{"compound": "aqueous association reaction BiCl2(H2O)6⁺ + Cl⁻ = BiCl3(H2O)3⁰ + 3 H2O", "method": "LC-ωPBE-D3(BJ)/SMD//B3LYP-D4 with no outer waters", "remark": "the same calculation in ωB97M-V/SMD missed its lab check; the method's mean absolute error on like measurements is 8.8 log units", "lg K for complex formation at 25 °C": 12.6}
{"compound": "binding of F⁻ to [ScF4(H2O)2]⁻ in water to give [ScF5(H2O)]²⁻ and H2O", "method": "ωB97M-V/SMD//B3LYP-D4 with no outer waters", "remark": "this method missed its lab check; the method's mean absolute error on like measurements is 8.1 log units", "lg K for complex formation at 25 °C": 10.6, "standard Gibbs free energy of reaction at 25 °C [kJ mol⁻¹]": -60.5}
{"compound": "the aqueous equilibrium [ZrCl5(H2O)]⁻ + Cl⁻ ⇌ [ZrCl6]²⁻ + H2O", "method": "ωB97M-V/C-PCM//B3LYP-D4 with no outer waters", "remark": "the same calculation in ωB97M-V/SMD missed its lab check", "lg K for complex formation at 25 °C": 3.2}
{"compound": "aqueous equilibrium [Fe(C2O4)2(H2O)2]⁻ + C2O4²⁻ ⇌ [Fe(C2O4)3]³⁻ + 2 H2O", "system": "ligand, in any protonation state: oxalate", "method": "LC-ωPBE-D3(BJ)/SMD//B3LYP-D4 with no outer waters", "remark": "the same calculation in ωB97M-V/SMD missed its lab check; the method's mean absolute error on like measurements is 8.8 log units", "lg K for complex formation at 25 °C": 15.0}
{"compound": "aqueous complex formation ([Cd(NH2OH)(H2O)5]^2+ + NH2OH = [Cd(NH2OH)2(H2O)5]^2+)", "system": "ligand, in any protonation state: hydroxylamine", "method": "PBE0-D3(BJ)/SMD//B3LYP-D4 with 12 explicit outer waters", "remark": "the same calculation in ωB97M-V/SMD missed its lab check; the method's mean absolute error on like measurements is 2.2 log units", "lg K for complex formation at 25 °C": -0.7}
{"compound": "complexation equilibrium [Pb(H2O)6]²⁺ + CH2N5⁻ ⇌ [Pb(CH2N5)(H2O)4]⁺ + 2 H2O in water", "system": "ligand, in any protonation state: 5-aminotetrazolate", "method": "LC-ωPBE-D3(BJ)/SMD//B3LYP-D4 with no outer waters", "remark": "the same calculation in ωB97M-V/SMD missed its lab check; the method's mean absolute error on like measurements is 8.8 log units", "lg K for complex formation at 25 °C": 6.9}
{"compound": "ligand substitution [Al(C2H3O2)(H2O)5]²⁺ + C2H3O2⁻ ⇄ [Al(C2H3O2)2(H2O)4]⁺ + H2O in aqueous medium", "system": "ligand, in any protonation state: acetate", "method": "r2SCAN-D4/SMD//B3LYP-D4 with 12 explicit outer waters", "remark": "the same calculation in ωB97M-V/SMD missed its lab check; the method's mean absolute error on like measurements is 1.9 log units", "lg K for complex formation at 25 °C": 0.9}
{"compound": "ligand exchange [CeF(H2O)7]³⁺ + F⁻ → [CeF2(H2O)6]²⁺ + H2O in water", "method": "ωB97M-V/SMD//B3LYP-D4 with no outer waters", "remark": "this method missed its lab check; the method's mean absolute error on like measurements is 8.1 log units", "lg K for complex formation at 25 °C": 26.9, "standard Gibbs free energy of reaction at 25 °C [kJ mol⁻¹]": -153.8}